Simulation summary

compound & symmetry & case & theory & remark & result \\
\hline
HfZrO4 & Pc & vacancy of O next to a vacancy of Zr, on the O site with 1 Hf + 2 Zr neighbours at a mean 2.11 Å, net spin 0 μB at charge -2 and 1 μB at charge -3 & HISS & the host also self-traps holes; such values missed their lab check & luminescence band width at 0 K for capture of a hole by the defect with charge -3 0.55 eV \\
4H-SiC & P63mc & V_C-Ge_Si associate, on the hexagonal site of Si and the quasi-cubic site of C, magnetic moment 0 μB at charge 0 and 1 μB at charge -1, metastable configuration at charge -1 & DFT-HSE06 & such values missed their lab check & luminescence band width at 0 K for capture of a hole by the defect with charge -1 0.38 eV \\
monoclinic HfO2 & P21/c & interstitial W, net spin 1 μB at charge +5 and 0 μB at charge +4 & DFT-HSE06 & the spin is unsure; an unsure charge correction; the host also self-traps holes; such values missed their lab check & luminescence band width at 0 K for capture of a hole by the defect with charge +4 0.49 eV \\
cubic diamond (C) & - & H_i-Si_C associate, spin magnetic moments of 1 and 0 μB in charge states 0 and -1, respectively, metastable in charge state -1 & DD-r2SCAN & the pair isn't bound at some charges; such values missed their lab check & luminescence band width at 0 K for capture of an electron by the defect with charge 0 0.31 eV; luminescence band width at 0 K for capture of a hole by the defect with charge -1 0.29 eV \\